Computed values

r²SCAN gives CsEu(SO<sub>4</sub>)<sub>2</sub> (P-3) a separation of the two highest valence bands in the VBM spin channel of 0.00 eV and an energy separation between the spin-up and spin-down valence-band maxima of 0.25 eV.

r²SCAN predicts that Bi<sub>3</sub>(O<sub>2</sub>)(PO<sub>4</sub>)<sub>3</sub> (C2) has a separation of the two highest valence bands in the VBM spin channel of 0.06 eV and an energy separation between the spin-up and spin-down valence-band maxima of 0.16 eV.